First-principles data

- clean Ni(111), ordered monolayer of the thiol C11H24S (R-SH → RS* + ½ H2, R = undecyl), 5.5 molecules per square nanometre, with 2 in the computational cell: rev-vdW-DF2 (remark: this kind of calculation missed its lab check; such tilts were far too large) avg. tail tilt vs. surface normal 20.5 °